When PdSe₆I₂ (No. 2) is calculated with rVV10, the formation energy is -0.2 eV atom⁻¹.

We ran DFT-LDA on Zr₃Si₂Ge (No. 15) (remark: doubtful: it includes the strain energy of another functional's geometry) and found that its formation energy is -1.0 eV atom⁻¹.